Calculated properties

Stillinger-Weber (force field) run on MoTe2, ultrathin sheet, uniaxial strain εxx = +2.4%, x ∥ shortest lattice vector (remark: without LO-TO splitting) finished: highest-frequency Γ mode without LO–TO splitting = 331 cm-1